Formula & Space group & System & Method & Result & experimental value \\
\hline
SnS$_2$ (stannic sulfide) & Fd$\bar{3}$m, no. 227 & - & rVV10 & lowest zone-centre optic mode frequency (negative when imaginary) 55.54 cm⁻¹ & - \\
GaGeMn & P4/nmm, no. 129 & uniaxial [100] strain of -1.6% & DFT-PBEsol & N(E) within ~0.2 eV of E$_F$ 0.603 states/eV per atom; spin polarisation near the Fermi level -52.77 %; maximum local spin moment 1.770 μ_B; energy relative to the unstrained structure 0.679 meV per atom; uniaxial tensile stress (negative in compression) -1.378 GPa & unstrained GaGeMn (Cu2Sb type, P4/nmm): ordered moment = 1.66 μB (for Mn, M(I) site) \\